{"formula": "CaCu2Al5", "sg": "Immm", "xc": "r2SCAN", "number of electrons in occupied 3d states per Cu atom": 9.7, "centroid of the occupied Cu 3d PDOS (E_F = 0) [eV]": -4.23, "number of electrons in occupied 3p states per Al atom": 2.4, "centroid of the occupied Al 3p PDOS (E_F = 0) [eV]": -3.68}
{"formula": "Tb2Au5F21", "sg": "P-1", "xc": "r2SCAN", "number of electrons in occupied 5d states per Tb atom": 0.9, "barycentre of the filled part of the Tb 5d band referenced to the valence band edge E_v [eV]": -3.82, "number of electrons in occupied 5d states per Au atom": 8.6, "barycentre of the filled part of the Au 5d band referenced to the valence band edge E_v [eV]": -2.73, "number of electrons in occupied 2p states per F atom": 5.5, "barycentre of the filled part of the F 2p band referenced to the valence band edge E_v [eV]": -2.84}
{"formula": "Sc8Hf", "sg": "I4/mmm", "xc": "r2SCAN", "number of electrons in occupied 3d states per Sc atom": 1.8, "centroid of the occupied Sc 3d PDOS (E_F = 0) [eV]": -0.86, "number of electrons in occupied 5d states per Hf atom": 3.3, "centroid of the occupied Hf 5d PDOS (E_F = 0) [eV]": -0.89}
{"formula": "Cu2GaSe3", "sg": "Imm2", "xc": "r2SCAN", "number of electrons in occupied 3d states per Cu atom": 9.7, "centroid of the occupied Cu 3d PDOS (E_F = 0) [eV]": -2.17, "number of electrons in occupied 4s states per Ga atom": 1.1, "centroid of the occupied Ga 4s PDOS (E_F = 0) [eV]": -7.50, "number of electrons in occupied 4p states per Ga atom": 1.7, "number of electrons in occupied 4p states per Se atom": 4.7}
{"formula": "PdS2Cl6", "sg": "P-1", "xc": "r²SCAN+rVV10", "number of electrons in occupied 4d states per Pd atom": 8.8, "barycentre of the filled part of the Pd 4d band referenced to the valence band edge E_v [eV]": -2.08, "number of electrons in occupied 3p states per S atom": 3.6, "number of electrons in occupied 3p states per Cl atom": 5.2, "barycentre of the filled part of the Cl 3p band referenced to the valence band edge E_v [eV]": -2.95}
{"formula": "TiTa2V2B6", "sg": "Cmmm", "xc": "r2SCAN", "number of electrons in occupied 2p states per B atom": 2.6, "centroid of the occupied B 2p PDOS (E_F = 0) [eV]": -4.88}
{"formula": "LaRhZn", "sg": "Pnma", "xc": "r2SCAN", "number of electrons in occupied 3d states per Zn atom": 10, "centroid of the occupied Zn 3d PDOS (E_F = 0) [eV]": -7.16}
{"formula": "BaPtInSn2", "sg": "Imm2", "xc": "r2SCAN", "number of electrons in occupied 5p states per In atom": 2.2, "centroid of the occupied In 5p PDOS (E_F = 0) [eV]": -3.09, "number of electrons in occupied 5s states per Sn atom": 1.5, "centroid of the occupied Sn 5s PDOS (E_F = 0) [eV]": -7.22, "number of electrons in occupied 5p states per Sn atom": 2.8, "centroid of the occupied Sn 5p PDOS (E_F = 0) [eV]": -2.80}
{"formula": "C15H15NO6S", "sg": "P-1", "xc": "r²SCAN+rVV10", "number of electrons in occupied 2p states per C atom": 2.7, "barycentre of the filled part of the C 2p band referenced to the valence band edge E_v [eV]": -4.52, "number of electrons in occupied 1s states per H atom": 0.7, "barycentre of the filled part of the H 1s band referenced to the valence band edge E_v [eV]": -4.95, "number of electrons in occupied 2p states per O atom": 4.6, "barycentre of the filled part of the O 2p band referenced to the valence band edge E_v [eV]": -3.67}
{"formula": "Y4GeCSb", "sg": "Cmcm", "xc": "r2SCAN", "number of electrons in occupied 4d states per Y atom": 1.9, "number of electrons in occupied 4s states per Ge atom": 1.4, "centroid of the occupied Ge 4s PDOS (E_F = 0) [eV]": -8.44, "number of electrons in occupied 4p states per Ge atom": 3.4, "centroid of the occupied Ge 4p PDOS (E_F = 0) [eV]": -2.16, "number of electrons in occupied 2p states per C atom": 3.3}
{"formula": "Mn5PdPt6", "sg": "Immm", "xc": "r2SCAN", "number of electrons in occupied 3d states per Mn atom": 5.5, "centroid of the occupied Mn 3d PDOS (E_F = 0) [eV]": -3.13, "number of electrons in occupied 4d states per Pd atom": 9.3, "centroid of the occupied Pd 4d PDOS (E_F = 0) [eV]": -2.76, "number of electrons in occupied 5d states per Pt atom": 9.1, "centroid of the occupied Pt 5d PDOS (E_F = 0) [eV]": -3.35}
{"formula": "ZnSnGe2O6", "sg": "C2/c", "xc": "r2SCAN", "number of electrons in occupied 4s states per Ge atom": 0.5, "barycentre of the filled part of the Ge 4s band referenced to the valence band edge E_v [eV]": -8.95, "number of electrons in occupied 4p states per Ge atom": 1.0, "barycentre of the filled part of the Ge 4p band referenced to the valence band edge E_v [eV]": -5.55, "number of electrons in occupied 2p states per O atom": 5.1, "barycentre of the filled part of the O 2p band referenced to the valence band edge E_v [eV]": -3.89}
{"formula": "CaCuMnSe3", "sg": "P21/m", "xc": "r2SCAN", "number of electrons in occupied 3d states per Cu atom": 9.7, "centroid of the occupied Cu 3d PDOS (E_F = 0) [eV]": -2.41, "number of electrons in occupied 3d states per Mn atom": 5.3, "centroid of the occupied Mn 3d PDOS (E_F = 0) [eV]": -3.31, "number of electrons in occupied 4p states per Se atom": 5.0, "centroid of the occupied Se 4p PDOS (E_F = 0) [eV]": -2.96}
{"formula": "RuO3", "sg": "P6322", "xc": "r2SCAN", "number of electrons in occupied 4d states per Ru atom": 5.5, "centroid of the occupied Ru 4d PDOS (E_F = 0) [eV]": -4.90, "number of electrons in occupied 2p states per O atom": 4.6, "centroid of the occupied O 2p PDOS (E_F = 0) [eV]": -3.84}
{"formula": "Ba2AtBr3", "sg": "P-4m2", "xc": "r²SCAN+rVV10", "number of electrons in occupied 5p states per Ba atom": 6.0, "barycentre of the filled part of the Ba 5p band referenced to the valence band edge E_v [eV]": -12.10, "number of electrons in occupied 6p states per At atom": 5.7, "barycentre of the filled part of the At 6p band referenced to the valence band edge E_v [eV]": -1.01, "number of electrons in occupied 4p states per Br atom": 5.8, "barycentre of the filled part of the Br 4p band referenced to the valence band edge E_v [eV]": -1.89}
{"formula": "KLiReF6", "sg": "P-31c", "xc": "r2SCAN", "number of electrons in occupied 3p states per K atom": 6.0, "barycentre of the filled part of the K 3p band referenced to the valence band edge E_v [eV]": -12.33, "number of electrons in occupied 5d states per Re atom": 4.3, "barycentre of the filled part of the Re 5d band referenced to the valence band edge E_v [eV]": -3.45, "number of electrons in occupied 2p states per F atom": 5.6, "barycentre of the filled part of the F 2p band referenced to the valence band edge E_v [eV]": -5.11}
{"formula": "WGeAs", "sg": "C2/m", "xc": "r2SCAN", "number of electrons in occupied 4s states per As atom": 1.6, "centroid of the occupied As 4s PDOS (E_F = 0) [eV]": -11.46, "number of electrons in occupied 4p states per As atom": 3.3, "centroid of the occupied As 4p PDOS (E_F = 0) [eV]": -4.00}
{"formula": "BaCu2", "sg": "P6/mmm", "xc": "r2SCAN", "number of electrons in occupied 5p states per Ba atom": 6.0, "centroid of the occupied Ba 5p PDOS (E_F = 0) [eV]": -13.92, "number of electrons in occupied 3d states per Cu atom": 9.9, "centroid of the occupied Cu 3d PDOS (E_F = 0) [eV]": -2.94}
{"formula": "C11H12N4", "sg": "P-1", "xc": "r²SCAN+rVV10", "number of electrons in occupied 2p states per C atom": 2.7, "barycentre of the filled part of the C 2p band referenced to the valence band edge E_v [eV]": -5.41, "number of electrons in occupied 1s states per H atom": 0.6, "barycentre of the filled part of the H 1s band referenced to the valence band edge E_v [eV]": -5.92, "number of electrons in occupied 2p states per N atom": 3.2, "barycentre of the filled part of the N 2p band referenced to the valence band edge E_v [eV]": -4.58}
{"formula": "NaCuPO4", "sg": "P21/c", "xc": "r²SCAN+U", "number of electrons in occupied 3d states per Cu atom": 9.2, "barycentre of the filled part of the Cu 3d band referenced to the valence band edge E_v [eV]": -3.43, "number of electrons in occupied 3p states per P atom": 1.1, "barycentre of the filled part of the P 3p band referenced to the valence band edge E_v [eV]": -5.37, "number of electrons in occupied 2p states per O atom": 5.1, "barycentre of the filled part of the O 2p band referenced to the valence band edge E_v [eV]": -3.14}
{"formula": "LaNi3Cu", "sg": "Imma", "xc": "r2SCAN", "number of electrons in occupied 3d states per Cu atom": 9.7, "centroid of the occupied Cu 3d PDOS (E_F = 0) [eV]": -3.10}
{"formula": "CsSbCl4", "sg": "C2/m", "xc": "r²SCAN+rVV10", "number of electrons in occupied 5p states per Cs atom": 6.0, "barycentre of the filled part of the Cs 5p band referenced to the valence band edge E_v [eV]": -6.67, "number of electrons in occupied 5s states per Sb atom": 1.9, "barycentre of the filled part of the Sb 5s band referenced to the valence band edge E_v [eV]": -6.94, "number of electrons in occupied 5p states per Sb atom": 2.0, "number of electrons in occupied 3p states per Cl atom": 5.5}
{"formula": "Ac(CN2)Br", "sg": "P21/m", "xc": "r2SCAN", "number of electrons in occupied 6d states per Ac atom": 1.2, "barycentre of the filled part of the Ac 6d band referenced to the valence band edge E_v [eV]": -2.98, "number of electrons in occupied 5f states per Ac atom": 0.4, "barycentre of the filled part of the Ac 5f band referenced to the valence band edge E_v [eV]": -2.42, "number of electrons in occupied 2p states per C atom": 1.9, "barycentre of the filled part of the C 2p band referenced to the valence band edge E_v [eV]": -4.44}
{"formula": "Fe2Pd7Pt2", "sg": "P-1", "xc": "r2SCAN", "number of electrons in occupied 3d states per Fe atom": 6.3, "centroid of the occupied Fe 3d PDOS (E_F = 0) [eV]": -3.94, "number of electrons in occupied 4d states per Pd atom": 9.3, "centroid of the occupied Pd 4d PDOS (E_F = 0) [eV]": -2.82, "number of electrons in occupied 5d states per Pt atom": 9.0, "centroid of the occupied Pt 5d PDOS (E_F = 0) [eV]": -3.24}